DFT results

Zr-Ti-Ga compound Zr₂TiGa (space group P4/mmm) by r²SCAN -> total magnetic moment per atom 0.00 μ_B/atom
CdNiSnO4 (space group Imma) by r²SCAN+U -> TN 15 K, mean-field estimate of the ordering temperature 23 K, Weiss constant θ -11 K, magnon bandwidth W 11 meV, maximum magnon velocity 3.0 km s⁻¹, min. magnon speed 1.5 km s⁻¹